Task: estimate the rev-vdW-DF2 result for SiH2Cl adsorbed on Si-terminated tetragonal MoSi2(112) precovered with 4.0 N(CH3)2 per nm² (simulation cell of 1.24 nm² in the surface plane).
Answer: net Bader charge of the adsorbate -0.18 e, ΔΦ_ads 0.38 eV and largest harmonic frequency of the adsorbed species 2162 cm-1

Task: estimate the LAK on r²SCAN geometries result for an O atom (bonded to 2 Ga and 1 Zn; 2.94 Å from the defect) at interstitial H (charge -1; as a hydroxyl; nearest metals Ga at 2.5 Å, Zn at 2.5 Å, In at 2.7 Å, Zn at 3.0 Å and In at 3.1 Å) in InGaZnO4 in a low-density amorphous state at 5.24 g/cm³ (remark: such values missed their lab check; a learned potential made the glass; it may ionize in a larger cell; metals trap two of the electrons, and in HSE06 such forms are almost never as stable as charge +1; includes a lasting rearrangement of the glass).
Answer: NQCC C_Q for ¹⁷O -4.43 MHz